Computed values

| crystal | symmetry | system | measured | theory | result |
|---|---|---|---|---|---|
| Hf5C4N | Immm | neutral N vacancy | - | r²SCAN | vacancy-induced change in total magnetic moment 0.00 μ_B |
| Al2PbGe2O8 | P-3 | - | - | r2SCAN+rVV10 | shear modulus μ 36 GPa; E-modulus 96 GPa |
| SnO2 | Pbcn | - | SnO2 (rutile, P42/mnm): formation enthalpy = -138.8 kcal/mol | HSE | formation enthalpy -1.67 eV atom⁻¹ |
| Mn3Ta (221) | Fm-3m | - | - | r²SCAN | WF 3.89 eV |
| GaMg2CuS4 | I-42m | - | - | r2SCAN+rVV10 | formation enthalpy -1.15 eV atom⁻¹ |
| K16Na16SiO3(TeO3)15 | P3 | - | - | r²SCAN | average volume per atom 18.1 Å³ per atom |
| Bi2SiTe4 | R-3m | (0001) surface | - | r2SCAN+rVV10 | E_vac − E_VBM 5.08 eV |
| GaPtHo | Pnma | - | - | r²SCAN | average volume per atom 19.1 Å³ per atom |